Simulation summary

compound; space group; case; functional; result; measured
orthorhombic CoFe₂Te₃(001) slab; Imm2; -; r2SCAN; surface formation energy 0.74 J m⁻²; -
orthorhombic Ba₉Cd₄Sb₈Te; Pbam; temperature: 300; Boltzmann equation in PET-MAD, on a structure that the potential relaxed and DFT didn't; "average lattice thermal conductivity at 300 K from the Boltzmann transport equation with a machine-learned potential 0.35 W/m-K; BTE-calculated κ_latt in the direction of easiest heat flow at 300 K (ML interatomic potential) 0.48 W/m-K; κ_L along the lowest-κ direction at 300 K (MLIP, BTE) 0.27 W/m-K; κ_L,max/κ_L,min at 300 K (MLIP, BTE) 1.74; isotropic average of κ_l at 300 K in the absence of isotopic disorder (MLFF-based Boltzmann transport calculation) 0.35 W/m-K; average fractional linewidth Γ/ω at T = 300 K from the phonon BTE with an ML potential 6.41 %"; -
chalcopyrite AgInTe₂; -; -; r2SCAN; "D_calc 5.82 g/cm³; ΔE vs. competing phases -37 meV/atom; atomisation energy per atom 2.83 eV/atom"; density 6.12 g/cm³ (chalcopyrite, X-ray), cohesive energy 2.68 eV per atom (mass spectrometry)
orthorhombic BiScO₄; Cmmm; -; DD-r2SCANH with spin-orbit coupling; lowest direct band-to-band transition energy minus band gap in DD-r2SCANH 0.00 eV; -
orthorhombic Cs₂HfWB₂O₉; C222₁; -; HSE06, on the structure from r2SCAN; HSE06 electronic dielectric constant 2.61; -
tetragonal Cu₄Be₁₀AuGa₅S₂₀; I4̄; -; r2SCAN; "shear modulus G 50 GPa; E-modulus 128 GPa"; -
rock-salt PbTe; Fm-3m; temperature: 300, bands: hse06, carriers: holes, doping: 19; AMSET without the carriers' screening of phonons (r2SCAN's bands fitted to HSE06's, with spin-orbit coupling); "p-type Seebeck coefficient S (10¹⁹ cm⁻³, 300 K, AMSET) 124 μV K⁻¹; (S²σ)_max for hole doping (AMSET, T = 300 K) 45.3 μW/(cm K²); peak thermoelectric power factor (PF) for holes along the most favorable axis calculated with AMSET at 300 K 45.3 μW/(cm K²); best-to-worst-axis S²σ ratio at 300 K from AMSET, at the hole concentration that maximises the best-axis S²σ 1.0; ZT_max (p-type, T = 300 K, κ_ph assumed) 0.36"; -
cubic Si₁₆C₁₅N; I4̄3m; -; r2SCAN; "D_calc 3.26 g/cm³; ΔE vs. competing phases 38 meV/atom; atomisation energy per atom 6.37 eV/atom; DOS(E_F) 0.06 per eV per atom"; -